Computed values

Task: estimate the PW91 result for the (0001) surface of 4H-Cu (space group P63/mmc) (10.3 Å film).
Answer: density of states within about 0.2 eV of the Fermi level 0.323 states/eV per atom

Q: What does r2SCAN give for η-AuSn₄(110) surface (space group Ccce) (t_film = 5.7 Å)?
A: The calculated band gap is 0.0 eV.

Q: What does LDA give for the Bi_Te defect (site 3 of 8) in TiMo₃Te₈ (space group Pm) (dopant: Bi, 12.5%)?
A: The density of states within about 0.4 eV of the Fermi level is 0.573 states/eV per atom.

Q: What does SevenNet-l3i5 (machine-learned potential) give for Fe₂PtNi (space group Pmmm) (remark: doubtful: it relaxed to a cell whose proportions differ from the given one's by over 8%)?
A: The lowest optical phonon at the zone centre (negative if imaginary) is 105.8 cm⁻¹.

Q: What does PBE give for TaNbCN(112̄0) surface (space group R3m) (t_film = 6.3 Å) (remark: doubtful: it includes the strain energy of another functional's geometry)?
A: The surface energy is 2.8 J/m².

Task: estimate the r2SCAN result for PbCaH₄(100) surface (space group Pmn2₁) (t_film = 5.4 Å).
Answer: ionization energy 4.2 eV

Task: estimate the PBE0@PBE result for monoclinic hafnium oxide(010) surface (t_film = 7.8 Å).
Answer: ionization energy 5.4 eV

Q: What does PBEsol give for ordered Zr₀.₂₅Ti₀.₇₅N(110) surface (space group P4/mmm) (t_film = 4.3 Å)?
A: The surface energy is 1.5 J/m².

Q: What does PBE give for the Cr_Ru defect (site 1 of 3) in Ru₃IrO₈ (space group Pmmm) (1 out of 6)?
A: The density of states within about 0.4 eV of the Fermi level is 0.688 states/eV per atom, the net spin moment of the cell is 0.001 μB and the largest spin moment on one atom is 0.001 μB.

Task: estimate the PBEsol result for the Te_Pb[0] defect in PbCdTe₂ (space group R3̄m) (28-atom cell, chemical potentials of the pure elements).
Answer: formation energy 1.3 eV

Q: What does PBE give for In₂CS(112̄0) surface (space group P3m1) (t_film = 7.6 Å)?
A: The electron affinity is 4.4 eV.

Task: estimate the PBEsol result for Ga₆P₃Sb₂As(100) surface (space group C2) (t_film = 18.4 Å).
Answer: electron affinity 4.2 eV